Formula & Space group & System & Functional & Remark & Result \\
\hline
Al4GaP4As & Cm, #8 & neutral Ga self-interstitial, 30-atom supercell, elemental reference states & DFT (LDA) & - & defect formation energy 3.01 eV \\
Hf4SiP & P4/mcc, #124 & Zr incorporated on the Hf sublattice, 1/16 substitution & r2SCAN+D3(BJ)-ATM+SOC & doubtful: it includes the strain energy of another functional's geometry & substitution energy -0.09 eV \\
Pb3CdTe4 & R-3m & (11-20) surface, 9.0 Å film & DFT-r2SCAN & - & ionization energy 4.99 eV \\
Tl2Te3 & C2/c, #15 & (010) face, 6.5 Å thin film & DFT-r2SCAN & - & electron affinity 3.76 eV \\